DFT results

crystal & space group & system & method & remark & result \\
\hline
Zn3SeTe2 & Imm2 & (100) surface, 8.4 Å film & DFT (PBEsol) & - & mean nearest-neighbor separation 2.470 Å; slab thickness between the outermost nuclei 6.840 Å; smallest interatomic separation 2.385 Å \\
RuPdGe2 (100) & P21 & d_slab = 4.8 Å & DFT (PBE) & doubtful: the gap is so narrow that the bands may be crossed or inverted & calculated minimum direct energy gap 0.309 eV \\
ordered W0.5Mo0.5 (010) & Cmmm & d_slab = 6.7 Å & DFT (PBE) & - & vacuum work function 4.8 eV \\
C14 CaMg2 & - & neutral Ca monovacancy, supercell of 36 atoms, under magnesium-rich conditions & PET-OMAD-S (machine-learned potential) & - & formation energy E_f 1.2 eV \\